An In atom (bonded to 6 O at 2.06 to 2.61 Å) in amorphous indium gallium zinc oxide with an atomic ratio of In:Ga:Zn = 1:2:1 (defect-free, quenched sample 1) was studied in r²SCAN (remark: such values missed their lab check, which had only other elements; a learned potential made the glass), where its quadrupole coupling C_Q of ¹¹⁵In equals 228 MHz and its field-gradient asymmetry η equals 0.89.